DFT results

r2SCAN meta-GGA run on tetragonal Mg₂SnSiP₄ (101) (I4̄, tetragonal), terminated by a half-occupied layer of P, with Mg, P and Sn beneath and, on the other side, terminated by a half-occupied layer of P, with Mg beneath finished: surface energy averaged over both terminations = 0.91 J/m², occupied surface-state level above the bulk VBM = 0.28 eV, bulk CBM minus lowest unoccupied surface-state energy = 0.36 eV, average tensile surface stress (τ11 + τ22)/2 = 1.2 N/m